First-principles data

crystal & system & method & remark & upper bound on the rate constant as log10(k/s⁻¹), 300 °C, 100 Pa N$_2$ \\
\hline
gas-phase reaction SiI3CH3 → SiI2CH3 + I & - & a collision-limit estimate on CCSD(T)//PBE0-D3(BJ) with Lindemann falloff & not checked against measurements & -9.3 \\
gas-phase reaction Al(CH3)F2 → Al(CH3)F + F & - & a collision-limit estimate on CCSD(T)//PBE0-D3(BJ) with Lindemann falloff & not checked against measurements & -43.2 \\
gas-phase reaction Al(EtCp)I2 → AlI2 + EtCp & - & a collision-limit estimate on PBE0-D3(BJ) with Lindemann falloff & not checked against measurements & -8.4 \\
gas-phase reaction Rh(acac)(cod) → Rh(CH3)(cod) + CH3C(O)CHCO & acac: acetylacetonate, cod: 1,5-cyclooctadiene & transition-state theory on ωB97M-V//PBE0-D3(BJ) with Lindemann falloff & this method missed its lab check on main-group rates; the saddle lies below the separated products; a bond opens before this saddle, over an unknown barrier & -6.2 \\
the gas-phase reaction Mo(PhEt)2 → Mo(cyclo[C(CH2)CHCHCHCHCH])(PhEt) + CH3 & PhEt: ethylbenzene & a collision-limit estimate on ωB97M(2)//PBE0-D3(BJ) with Lindemann falloff & not checked against measurements & -11.0 \\
gas-phase reaction Co(EtCp)2 → Co(EtCp) + EtCp & - & a collision-limit estimate on ωB97M-V//PBE0-D3(BJ) with Lindemann falloff & not checked against measurements; a ground state's spin is unsure & -10.7 \\
the gas-phase reaction Hf(N(CH3)2)4 → Hf(CH3NCH2)(N(CH3)2)2 + HN(CH3)2 & - & transition-state theory on ωB97M-V//PBE0-D3(BJ) with Lindemann falloff & this method missed its lab check on main-group rates; the saddle lies below the separated products & -3.8 \\
gas-phase reaction ZrCl4 → ZrCl3 + Cl & - & a collision-limit estimate on CCSD(T)//PBE0-D3(BJ) with Lindemann falloff & not checked against measurements & -25.7 \\
gas-phase reaction O3 → O2 + O & - & a collision-limit estimate on ωB97M-V//PBE0-D3(BJ) with Lindemann falloff & not checked against measurements; unsure, as CCSD(T) disagrees; spin-contaminated & 1.8 \\
gas-phase reaction WOF4 → WOF3 + F & - & a collision-limit estimate on r2SCAN-D4//PBE0-D3(BJ) with Lindemann falloff & not checked against measurements & -31.9 \\
gas-phase reaction cymene → cyclo[C(CH3)CHCHC(CHCH3)CHCH] + CH3 & cymene: p-cymene & a collision-limit estimate on r2SCAN-D4//PBE0-D3(BJ) with Lindemann falloff & not checked against measurements & -6.1 \\
gas-phase reaction Ir(MeCp)(cod) → Ir(MeCp) + cod & cod: 1,5-cyclooctadiene & a collision-limit estimate on r2SCAN-D4//PBE0-D3(BJ) with Lindemann falloff & not checked against measurements; the products need a change of spin & -23.2 \\
gas-phase reaction SiBr2Cl2 → SiBrCl2 + Br & - & a collision-limit estimate on PBE0-D3(BJ) with Lindemann falloff & not checked against measurements & -17.1 \\
gas-phase reaction NbF3 → NbF2 + F & - & a collision-limit estimate on ωB97M-V//PBE0-D3(BJ) with Lindemann falloff & not checked against measurements; a ground state's spin is unsure & -36.3 \\
gas-phase reaction CHCCCH → CHCCC + H & - & a collision-limit estimate on r2SCAN-D4//PBE0-D3(BJ) with Lindemann falloff & not checked against measurements & -30.2 \\
the gas-phase reaction CH3N(CH3)CHO → CH3N(CH3)CO + H & - & a collision-limit estimate on r2SCAN-D4//PBE0-D3(BJ) with Lindemann falloff & not checked against measurements & -17.5 \\